According to rev-vdW-DF2, an ordered monolayer of the silanetriol C4H12O3Si (O-H* + R-Si(OH)3 → O-Si(OH)2R* + H2O, R = butyl) on α-Al$_{2}$O$_{3}$(0001) hydroxylated to 15.3 bridge-bonded OH per nm² (remark: not checked against measurements; the silanes aren't cross-linked; a small difference, which magnifies errors) has a reaction energy per added molecule (on going from 3.41 to 5.11 per nm², negative if favourable) of 0.7 eV.

According to r2SCAN+rVV10, the etch step (*O)2SiF2 + HF(g) → (*O)SiF3 + *OH (HF breaking the Si-O back bond, with a neighbouring group of the surface as the proton's relay; once the site has reacted with 1 HF) on hydroxylated α-cristobalite SiO$_{2}$(101) with 4.9 single silanols per nm² (1.63 nm^2 surface supercell) has a lower bound on the transition state's imaginary frequency of 342 cm-1.

According to r2SCAN with semicore states, an O atom (bonded to 3 In at 2.07 to 2.10 Å) in a-InGaZnO$_{4}$ obtained at a quenching rate of 270 K ps⁻¹ (pristine structure from quench run 5) (remark: such values missed their lab check; a learned potential made the glass) has a quadrupole coupling C_Q of ¹⁷O of 4.82 MHz.

At the rev-vdW-DF2//r2SCAN+rVV10 level, the removal of one surface atom as SiF4(g) on initially bare Si0.5Ge0.5(100), with buckled dimers (p(2×2)), after adsorbing 9.8 F per nm² (1.23 nm^2 surface supercell) (remark: not checked against measurements; a rebuilt layer, which a real surface needn't reach; an upper bound; one random arrangement of the alloy) shows a removal energy (at the easiest site found, with any ligands taken from the surface) of 1.22 eV.

At the r²SCAN level, a complex of the O vacancy and a La dopant on a Hf site in monoclinic hafnium oxide (charge +1, on the O site with 3 Hf at 2.04 to 2.14 Å, atom: O with 2 Hf at 1.99 to 2.09 Å and 1 La at 2.21 Å, 2.2 Å from the defect) shows a Bader charge of O (ground state) of -1.29 e and a change in the Bader charge of O (from the perfect crystal) of 0.00 e.

At the harmonic transition-state theory on r2SCAN+rVV10//rev-vdW-DF2 level, the O-transfer step from adsorbed CHCHO to the Ru(10$\bar{1}$5) surface, CHCHO* → C$_{2}$H$_{2}$* + O* (remark: the same calculation in rev-vdW-DF2 missed its lab check on barriers) shows a log10 of the forward rate constant in s⁻¹ (200 °C) of 5.8, a log10 of the forward rate constant in s⁻¹ (300 °C) of 7.0, a log10 of the forward rate constant in s⁻¹ (400 °C) of 7.9 and a log10 of the backward rate constant in s⁻¹ (300 °C, per site at unit coverages) of -4.4.

According to HSE06, antisite Si on the N sublattice in beta-silicon nitride (charge 0, spin 1/2, on the N site with 3 Si at a mean 1.73 Å, about C3h symmetry, nucleus: Si with 3 Si at 2.12 Å, part of the defect and with the most spin) (remark: this charge is never the stable one) has a net spin on the atom (in its Voronoi cell) of 0.564 electrons, a net s spin on the atom (in its PAW sphere) of 0.013 electrons, a net p spin on the atom (in its PAW sphere) of 0.245 electrons and a net d spin on the atom (in its PAW sphere) of -0.003 electrons.

According to rev-vdW-DF2, W/θ-TaN(0001) (single adatom, clean Ta-terminated surface) (remark: the same calculation in r2SCAN+rVV10 missed its lab check on metal adatoms) has an adsorption energy from the free atom (negative if bound) of -6.954 eV.

According to r2SCAN molecular dynamics, one impact of a neutral 25 eV Ar atom on Br-terminated Si(100)-(2×1) (one Br per dimer atom) (incident along the normal, on a line that passes 0.53 Å from Si 2.5 Å below the top and 1.39 Å from Si 3.8 Å below the top, slab at 0 K) (remark: one trajectory, not a mean) has a greatest depth of the Ar (below the host's highest atom, negative above it) of 1.65 Å, a closest approach of the projectile to any Br atom of 2.44 Å, a closest approach of the projectile to any Si atom of 1.64 Å, a greatest recoil energy of any of the slab's Si atoms of 8.47 eV and a greatest recoil energy of any of the slab's Br atoms of 1.14 eV.

At the r2SCAN+rVV10 level, the reaction Hf(MeCp)2Me(OMe) → Hf(MeCp)2Me* + OMe* (Hf(MeCp)2Me(OMe) = methoxo(methyl)bis(methylcyclopentadienyl)hafnium) on bare TiN(100) slab (simulation cell cross-section 1.16 nm²) (remark: not checked against measurements) shows a reaction energy (from the separated reactants to the adsorbed products, with the surface annealed) of -1.31 eV.